Simulation summary

the gas-phase reaction Sc(Me-amd)3 → Sc(CH3NC(CH3)NCH2)(Me-amd) + HMe-amd, HMe-amd: N,N'-dimethylacetamidine, Me-amd: N,N'-dimethylacetamidinate / transition-state theory on ωB97M-V//PBE0-D3(BJ) with Lindemann falloff (remark: this method missed its lab check on main-group rates; the saddle lies below the separated products; a bond opens before this saddle, over an unknown barrier) / upper-limit log10 k (k in s⁻¹) at 300 °C with 100 Pa of N$_2$ as bath gas: -9.1
gas-phase reaction CH3I → CH3 + I / a collision-limit estimate on CCSD(T)//PBE0-D3(BJ) with Lindemann falloff (remark: not checked against measurements) / upper-limit log10 k (k in s⁻¹) at 300 °C with 100 Pa of N$_2$ as bath gas: -9.1
gas-phase reaction cyclo[CH2CH2CH2CH2CH2CH2] → cyclo[CH2CH2CH2CH2CH2CH] + H / a collision-limit estimate on PBE0-D3(BJ) with Lindemann falloff (remark: not checked against measurements) / upper-limit log10 k (k in s⁻¹) at 300 °C with 100 Pa of N$_2$ as bath gas: -17.9
gas-phase reaction Al(CH3)F2 → Al(CH3)F + F / a collision-limit estimate on CCSD(T)//PBE0-D3(BJ) with Lindemann falloff (remark: not checked against measurements) / upper-limit log10 k (k in s⁻¹) at 300 °C with 100 Pa of N$_2$ as bath gas: -43.2
gas-phase reaction Mo(C6H6)(CO)3 → Mo(C6H6)(CO)2 + CO / a collision-limit estimate on ωB97M-V//PBE0-D3(BJ) with Lindemann falloff (remark: not checked against measurements) / upper-limit log10 k (k in s⁻¹) at 300 °C with 100 Pa of N$_2$ as bath gas: 0.0
gas-phase reaction MoOF3 → MoF3 + O / a collision-limit estimate on ωB97M(2)//PBE0-D3(BJ) with Lindemann falloff (remark: not checked against measurements) / upper-limit log10 k (k in s⁻¹) at 300 °C with 100 Pa of N$_2$ as bath gas: -38.3
gas-phase reaction cyclo[C(CH3)(SiI3)CHCHCHCH] → MeCp + SiI3 / a collision-limit estimate on ωB97M(2)//PBE0-D3(BJ) with Lindemann falloff (remark: not checked against measurements) / upper-limit log10 k (k in s⁻¹) at 300 °C with 100 Pa of N$_2$ as bath gas: -4.7
gas-phase reaction Ni(tmeda)Cl2 → Ni(tmeda)Cl + Cl, tmeda: tetramethylethylenediamine / a collision-limit estimate on ωB97M(2)//PBE0-D3(BJ) with Lindemann falloff (remark: not checked against measurements; far from the other functionals) / upper-limit log10 k (k in s⁻¹) at 300 °C with 100 Pa of N$_2$ as bath gas: -11.4
gas-phase reaction Rh(CH2CHCH2)3 → Rh(CH2CHCH2)2 + CH2CHCH2 / a collision-limit estimate on CCSD(T)//PBE0-D3(BJ) with Lindemann falloff (remark: not checked against measurements; the program warned about an electronic state) / upper-limit log10 k (k in s⁻¹) at 300 °C with 100 Pa of N$_2$ as bath gas: -2.3
the gas-phase reaction Ru(tmm)(CO)3 → Ru(CO)3 + tmm, tmm: trimethylenemethane / a collision-limit estimate on ωB97M(2)//PBE0-D3(BJ) with Lindemann falloff (remark: not checked against measurements; far from the other functionals; a species has a lower, rearranged form; the products need a change of spin) / upper-limit log10 k (k in s⁻¹) at 300 °C with 100 Pa of N$_2$ as bath gas: -22.5
gas-phase reaction C6H6 → cyclo[CCHCHCHCHCH] + H / a collision-limit estimate on CCSD(T)//PBE0-D3(BJ) with Lindemann falloff (remark: not checked against measurements) / upper-limit log10 k (k in s⁻¹) at 300 °C with 100 Pa of N$_2$ as bath gas: -25.2
gas-phase reaction MoH2(EtCp)2 → MoH(EtCp)2 + H / a collision-limit estimate on r2SCAN-D4//PBE0-D3(BJ) with Lindemann falloff (remark: not checked against measurements) / upper-limit log10 k (k in s⁻¹) at 300 °C with 100 Pa of N$_2$ as bath gas: -8.4
gas-phase reaction Cu(P(CH3)3)(acac) → Cu(P(CH3)3) + acac, acac: acetylacetonate / a collision-limit estimate on r2SCAN-D4//PBE0-D3(BJ) with Lindemann falloff (remark: not checked against measurements) / upper-limit log10 k (k in s⁻¹) at 300 °C with 100 Pa of N$_2$ as bath gas: -18.9
gas-phase reaction AlH(CH3)Cl → Al(CH3)Cl + H / a collision-limit estimate on CCSD(T)//PBE0-D3(BJ) with Lindemann falloff (remark: not checked against measurements) / upper-limit log10 k (k in s⁻¹) at 300 °C with 100 Pa of N$_2$ as bath gas: -16.0
gas-phase reaction SiBr2Cl2 → SiBr2Cl + Cl / a collision-limit estimate on r2SCAN-D4//PBE0-D3(BJ) with Lindemann falloff (remark: not checked against measurements) / upper-limit log10 k (k in s⁻¹) at 300 °C with 100 Pa of N$_2$ as bath gas: -22.3
the gas-phase reaction SiH3N(C(CH3)(NCH(CH3)2))(CH(CH3)2) → SiH3N(C(CH3)(NCH(CH3)2))(CHCH3) + CH3 / a collision-limit estimate on ωB97M(2)//PBE0-D3(BJ) with Lindemann falloff (remark: not checked against measurements) / upper-limit log10 k (k in s⁻¹) at 300 °C with 100 Pa of N$_2$ as bath gas: -10.4